According to HSE06, monoclinic As4 Ba3 Si2(001) (space group C2/c, No. 15) (d_slab = 9.7 Å) has a surface energy of 0.4 J m-2.
According to r2SCAN, In substituting for Zn in CdZnSeTe (space group Pmn21) (1 in 8) has a unit-cell edge length a of 4.370 Å, a unit-cell parameter b of 8.777 Å, a unit-cell edge length c of 6.072 Å, a mean dopant–neighbour distance over the 4 closest atoms of 2.807 Å and a volumetric strain based on volume per atom of 2.522 %.
At the TM level, a substitutional indium impurity at the cadmium site (InCd) (site 1 of 3) in trigonal Cd3 Hg1 S6 Zn2 (space group P3m1, No. 156) (1-in-12 replacement) (remark: doubtful: it includes the strain energy of another functional's geometry) shows a substitutional energy of 0.8 eV.
According to DSH, a substitutional zinc impurity at the magnesium site (ZnMg) in tetragonal Cd1 Mg1 S2 (space group P-4m2, No. 115) (1-in-8 replacement) has a calculated largest spacing between adjacent energy levels near the Fermi level of 3.799 eV and a calculated energy of the lowest unoccupied state relative to the highest occupied state of 3.799 eV.
At the r2SCAN+SOC level, a neutral Pd interstitial in Pd5HgSe (space group P4/mmm) (28-atom cell) shows a density of states within about 0.4 eV of the Fermi energy of 0.470 states/eV per atom.
At the GAM level, rhombohedral Rh1 S2 Te1 (space group R-3m, No. 166) shows a density of states within about 0.2 eV of the Fermi energy of 0.328 states/eV per atom and a mean Fermi speed of 5.733 10⁵ m/s.
According to SevenNet-l3i5+D3(BJ) (machine-learned potential), monoclinic Cd5 Mg4 Se8 Te2 Zn1 (space group Cm, No. 8) has a V/N of 28 Å^3/atom.
At the HISS level, the (0001) surface of MgNiO3 (space group R-3) (4.5 Å film) shows a calculated energy band gap of 4.0 eV.
At the rev-vdW-DF2 level, a substitutional magnesium impurity at the indium site (MgIn) (6-fold site) in trigonal In3 Pt2 (space group P-3m1, No. 164) (1-in-18 replacement) (remark: doubtful: it includes the strain energy of another functional's geometry) shows a substitutional energy of -0.8 eV.
According to r2SCAN, tetragonal Ga4 Sc1 Ta2 (space group I4/mmm, No. 139) has a V/N of 17 Å^3/atom.
According to optB88-vdW, triclinic S4 Se4 Sn2 Ti1 Zr1 (space group P-1, No. 2) (remark: doubtful: it includes the strain energy of another functional's geometry) has an excess enthalpy over a mechanical mixture of C2/m ZrSnS2Se2 and C2/m TiSnS2Se2 of 2.589 meV/atom.
According to HSE06, tetragonal Mg1 Nb2 Rh3(101) (space group P4/mmm, No. 123) (d_slab = 11.2 Å) has a work function Φ of 4.0 eV.
At the PET-OMAD-S (machine-learned potential) level, tetragonal Cu2 S4 Si1 Sr1 (space group I-42m, No. 121) shows an arithmetic mean of the Voigt and Reuss shear moduli of 21.35 GPa, a polycrystalline Young's modulus (Hill) of 57.46 GPa, an elastic tensor component C11 of 117.5 GPa, an elastic tensor component C12 of 71.49 GPa, an elastic tensor component C13 of 54.16 GPa and an elastic tensor component C33 of 52.47 GPa.
At the r2SCAN level, orthorhombic N2 Nb3 Ta1 Zr2 (space group Imma, No. 74) shows an average Ta nearest-neighbor distance of 2.101 Å.
According to PBEsol, orthorhombic Al5 Au1 Pt1 Sr1(100) (space group Imm2, No. 44) (d_slab = 4.1 Å) has a surface energy of 1.3 J m-2.
At the r2SCAN level, Mg4RhCu3 (space group P4/mmm) shows a unit-cell edge length a of 4.402 Å and a unit-cell edge length c of 6.208 Å.
According to MACE-MPA-0 (machine-learned potential), orthorhombic Ca2 Co1 Cu2 O5 (space group Cmmm, No. 65) has a frequency of the highest optical mode at Γ in the computed cell of 538.1 cm-1.
At the TM level, a neutral antimony antisite on the indium site (SbIn) (site 3 of 6) in monoclinic As1 In2 Sb1 (space group Pm, No. 6) (24-site supercell, all Δμ = 0 relative to the elemental phases) (remark: doubtful: it includes the strain energy of another functional's geometry) shows an E_form of 1.5 eV.
At the rVV10 level, a two-dimensional (2D) nanosheet of monoclinic thiodithiazyl dichloride (N2S3Cl2) (space group P2_1, No. 4) (1L) shows a directionally averaged hole effective mass (harmonic mean) of 1.779 m_e.
At the r2SCAN level, Ni substituting for Mo in MoP2 (space group Cmc21) (1 in 12) shows a substitutional energy of 2.2 eV.
According to r2SCAN, Ba2ZnBi2 (space group Cmc21) (remark: doubtful: it includes the strain energy of another functional's geometry) has an E_f of -0.9 eV/atom.
According to r2SCAN, monoclinic Cd3 S1 Se2 Te3 Zn3 (space group Cm, No. 8) has an electron effective mass of 0.11 m_e.
According to EAM (force field), tetragonal Ag1 Au1 Ti4 (space group P4/mmm, No. 123) (remark: doubtful: it relaxed to a cell whose proportions differ from the given one's by over 8%) has a V/N of 18 Å^3/atom.
At the HSE06 level, a substitutional nitrogen impurity at the oxygen site (NO) (site 4 of 4) in monoclinic Mg1 O4 Zn3 (space group Pm, No. 6) (dopant: N, 12.5%) shows a calculated energy of the lowest unoccupied state relative to the highest occupied state of 1.054 eV, a net μ_spin per cell of 1 Bohr magnetons and a maximum local spin moment of 0.518 Bohr magnetons.